rhombohedral AlF₃; DFT-PBEsol; lowest optical phonon at the zone centre (negative if imaginary) 97.41 cm⁻¹; mean lattice thermal conductivity at 300 K 17.26 W/(m K); lattice thermal conductivity across the c axis at 300 K 15.64 W/(m K); lattice thermal conductivity along the c axis at 300 K 20.49 W/(m K); mean lattice thermal conductivity at 300 K with a single isotope of each element 17.26 W/(m K) [measured: AlF3 (phase not stated): thermal conductivity = 0.31 W/(m K) (cross-plane, 0.194-0.544 um film on sapphire)]
InPd2Sb (P-6m2); PET-MAD-S 1.6 (machine-learned potential); lowest optical phonon at the zone centre (negative if imaginary) 107.1 cm⁻¹